tetragonal K4TlI5 (I4/m) | r2SCAN+rVV10 | energy offset between the first and second valence bands: 0.75 eV
KGaGe (P-6m2) | DFT-r2SCAN | energy offset between the first and second valence bands: 0.00 eV
trigonal Tl3BiPa2O9 (P-3m1) | DFT-r2SCAN | energy offset between the first and second valence bands: 0.43 eV
tetragonal Sr4SnS5 (I4) | r2SCAN+rVV10 | energy offset between the first and second valence bands: 1.40 eV
triclinic C13H12Br2N2OZn (P-1) | r2SCAN+rVV10 | energy offset between the first and second valence bands: 0.01 eV
Li2AcInO4 (I-42m) | DFT-r2SCAN | energy offset between the first and second valence bands: 0.00 eV
orthorhombic K2NaGaAs2 (Ibam) | r2SCAN+rVV10 | energy offset between the first and second valence bands: 0.05 eV
trigonal Ba2SrO3 (P-3m1) | DFT-r2SCAN | energy offset between the first and second valence bands: 0.01 eV
PbGaSbO6 (P-31c) | DFT-r2SCAN | energy offset between the first and second valence bands: 0.00 eV
AsOBr (C2) | r2SCAN+rVV10 | energy offset between the first and second valence bands: 0.35 eV
ilmenite-type ZnSiO3 | DFT-r2SCAN | energy offset between the first and second valence bands: 0.00 eV
orthorhombic CeBr3Cl (Imma) | r2SCAN+rVV10 | energy offset between the first and second valence bands: 0.34 eV